First-principles data

NiPd2Zn (Fm-3m) was studied in DFT (r2SCAN), where its energy of formation equals -0.28 eV per atom.

Within MACE-MPA-0 (machine-learned potential), TaNi2Si2 (No. 139) is found to have an energy of formation of -0.49 eV per atom.

Within PET-OMat-S (machine-learned potential), Hf3Ag2AuZn6 (No. 71) is found to have an energy of formation of -0.13 eV per atom.

HfMgB4 (No. 191) (2:2 superlattice) was studied in hybrid DFT (HSE06) (remark: doubtful: it includes the strain energy of another functional's geometry), where its energy of formation equals -0.59 eV per atom.

Within hybrid DFT (HSE06), TiMo2Al2 (P4/mbm) is found to have an energy of formation of -0.30 eV per atom.

NbZn2Al (No. 123) was studied in optB86b-vdW, where its energy of formation equals -0.29 eV per atom.

Ti3Ir (No. 63) was studied in PET-OMAD-S (machine-learned potential), where its energy of formation equals -0.57 eV per atom.

Within DFT (LDA), Ga3BP3Sb (No. 156) (remark: doubtful: it includes the strain energy of another functional's geometry) is found to have an energy of formation of -0.01 eV per atom.